Computed values

compound, symmetry, system, functional, remark, result
monoclinic VPb2I6, "C2/m, no. 12", -, PBEsol+SOC, -, maximum local spin moment 2.621 Bohr magnetons; maximum absolute local orbital moment 0.021 Bohr magnetons
monoclinic WTiN, "P2/m, no. 10", -, hybrid DFT (HSE06), -, D(E) averaged from about 0.2 eV below to about 0.2 eV above EF 0.395 states/eV per atom
Hf2RuPd, Fm-3m, -, DFT (r2SCAN), -, atomic volume 17.5 Å³ per atom
hexagonal BaAg2Ga3, "P6/mmm, no. 191", constrained to the BaAg2Sn3 lattice, r2SCAN+D3(BJ)-ATM, -, D(E) averaged from about 0.2 eV below to about 0.2 eV above EF 0.487 states/eV per atom
tetragonal Al2CTe, "I-42d, no. 122", -, optB88-vdW, -, atomic volume 19.0 Å³ per atom
tetragonal LaPtGe3, "I4mm, no. 107", [001] axis strained uniaxially by +1.5%, r2SCAN+SOC, -, D(E) averaged from about 0.2 eV below to about 0.2 eV above EF 0.255 states/eV per atom; elastic strain energy 1.617 meV per atom; tension-positive uniaxial stress 1.664 GPa
orthorhombic ordered PtSi0.5Ge0.5, "Pmc2_1, no. 26", -, DFT (r2SCAN), -, density ρ 12.91 g/cm^3; avg. NN distance rNN 2.429 Å; lattice parameter a 3.660 Å; b 6.051 Å; cell parameter along the c axis 5.701 Å; average bond length from Si to its 8 closest atoms 2.660 Å
trigonal HfMo2C3, "P-3m1, no. 164", -, vdW-DF2, doubtful: it includes the strain energy of another functional's geometry, enthalpy of formation -0.25 eV per atom
hexagonal FeNi5, "P-62m, no. 189", -, MEAM (force field), -, K0 181 GPa
Hg2Ga2S3Se, Cm, on the lattice of In2Ga2S3Se, r2SCAN+rVV10, -, "avg. NN distance rNN 2.334 Å; ⟨dNN⟩ (Hg site, 4-fold coordination) 2.604 Å"
Zr2AgAl, I4/mmm, -, rev-vdW-DF2, doubtful: it includes the strain energy of another functional's geometry, enthalpy of formation -0.26 eV per atom
orthorhombic Sc2Zn, "Cmcm, no. 63", -, DFT (LDA), -, D(E) averaged from about 0.2 eV below to about 0.2 eV above EF 1.083 states/eV per atom
monoclinic SrNbSbO6, "Cm, no. 8", -, DFT (r2SCAN), -, lowest q = 0 optical phonon frequency ν_opt (minus sign if imaginary) 107.5 cm-1; mean electronic dielectric constant ε∞ 3.659; direction-averaged n(0) 1.913
monoclinic Mg2SnS3O, "Cm, no. 8", strained +1.8% in shear between [001] and [010], hybrid DFT (HSE06), -, calculated direct band gap 1.333 eV; elastic strain energy 0.459 meV per atom; shear component of the stress tensor 0.380 GPa
Pd3Mg, I4/mmm, -, DFT (PBEsol), without LO-TO splitting, highest optical phonon frequency at Γ 268 cm-1
MgPb2I6, C2/m, -, PBEsol+D3(BJ), -, effective mass of electrons 0.38 m_e